DFT results

r2SCAN+rVV10 predicts that tetragonal YLa$_2$As$_3$ [I4/mmm] has a closest Y–As contact distance of 2.95 angstrom and a closest La–As contact distance of 3.00 angstrom.

DFT (r2SCAN) gives trigonal NpAlBaO$_6$ [P312] a closest Al–O contact distance of 1.92 angstrom, a closest Np–O contact distance of 2.01 angstrom and a closest Ba–O contact distance of 2.70 angstrom.